First-principles data

OH-terminated α-cristobalite SiO$_2$(101) with 4.9 single Si-OH groups per nm², those unreacted O-H bonds that were held in place (5 per cell) around the step O-HfCl3* + H → O-HfCl2* + HCl (earlier: HfCl4 binds at O-H and loses Cl as HCl), cell area 1.6 nm² by finite-field PBEsol (remark: not checked against measurements; each bond is taken as a local mode) -> summed infrared intensity of their stretches (before the step, field normal to the surface) 162 km/mol
NH$_2$/H-terminated Si(100)-(2×1) (one of each per dimer, all NH$_2$ on the same side of the dimer row), those unreacted N-H bonds that were held in place (2 per cell) around the step N-H* + SiMe3(NMe2) → N-SiMe3* + HNMe2, cell area 1.2 nm² by finite-field PBEsol (remark: not checked against measurements; the product may have lower forms; each bond is taken as a local mode) -> summed infrared intensity of their stretches (after the step, field normal to the surface) 2 km/mol
amorphous InGaZnO4 with 6.9 OH per nm², those unreacted O-H bonds that were held in place (5 per cell) around the step O-H* + O-Si(SiCl3)Cl2* → (O)2Si(SiCl3)Cl* + HCl (earlier: Si2Cl6 binds at O-H and loses Cl as HCl; SiCl3 = trichlorosilyl), 1.2 nm² cell by finite-field PBEsol (remark: not checked against measurements; one small patch, and a learned potential made the glass; another conformer than in r2SCAN+rVV10; the product may have lower forms; each bond is taken as a local mode) -> summed infrared intensity of their stretches (after the step, field normal to the surface) 192 km/mol
SH/H-terminated Ge(100)-(2×1) (one of each per dimer, all SH on the same side of the dimer row), those unreacted S-H bonds that were held in place (2 per cell) around the step S-H* + MoO2Cl2 → S-MoO2Cl* + HCl, cell area 1.3 nm² by finite-field PBEsol (remark: not checked against measurements; the product may have lower forms; each bond is taken as a local mode) -> summed infrared intensity of their stretches (after the step, field normal to the surface) 0.0 km/mol
β-Si$_3$N$_4$(0001) functionalized with NH$_2$ at 6.0/nm² and NH at 6.0/nm², those unreacted N-H bonds that were held in place (22 per cell) around the step N-H* + SiMe3Cl → N-SiMe2Cl* + CH4, cell area 1.5 nm² by finite-field PBEsol (remark: not checked against measurements; the product may have lower forms; each bond is taken as a local mode) -> summed infrared intensity of their stretches (after the step, field normal to the surface) 198 km/mol